Computed values

Formula, Symmetry, System, Method, Remark, Result
Ta2NbRu, Fm-3m, "(110) surface, 9.0 Å film", HSE06, doubtful: it includes the strain energy of another functional's geometry, surface formation energy 2.76 J m-2
Ir₈Ni₃, C2/m, "(100) slab, 8.1 Å slab", MS0, -, theoretical bandgap energy 0.00 eV
PtSSe, Pm, "two-dimensional structure, 1 layer thick", r²SCAN+D3(BJ), -, ΔHf -0.38 eV per atom
Ag₄CuIn, Amm2, -, r²SCAN, -, mean atomic volume 17.2 Å³ per atom
InGaTe₂, -, two-dimensional structure, PBEsol, doubtful, VBM depth below vacuum 5.38 eV
AgAlSe2, R-3m, "(11-20) surface, 7.4 Å film", SCAN, doubtful: it includes the strain energy of another functional's geometry, surface formation energy 0.21 J m-2
Nb₃WCr₈, P3m1, "point defect Zr_Nb (next to 12 Cr, 3 Nb and 1 W), 1 out of 9", OFR2, doubtful: it includes the strain energy of another functional's geometry, substitution energy 0.08 eV
Tl2ZrBr6, R-3, "Hf substituting for Zr, 1 in 4", r²SCAN+rVV10, -, "lattice constant a 7.460 angstrom; lattice parameter c 17.74 angstrom; doped-site bond distance d_avg, averaged over the 6 nearest neighbours 2.605 angstrom; volumetric strain based on volume per atom -0.205 %"